Simulation summary

[PET-MAD-S 1.6 (machine-learned potential)] Cs₂Pd₃S₄ in Fmmm: formation energy = -0.92 eV per atom
[GGA-PBE] baddeleyite TiO₂(001) surface, 9.9-Å-thick slab (remark: doubtful: it includes the strain energy of another functional's geometry): specific surface energy = 0.58 J/m^2 [lab value: TiO2 (rutile, P42/mnm): mean surface energy 2.2 J/m² (calorimetry)]